Simulation summary

LAK on r2SCAN geometries run on amorphous InGaZnO4 (cooled at 270 K/ps), O atom (bonded to 1 In and 2 Ga at 1.87 to 2.27 Å), defect-free, quenched sample 2 (remark: such values missed their lab check; a learned potential made the glass) finished: C_Q (e²qQ/h) of ¹⁷O = 3.42 MHz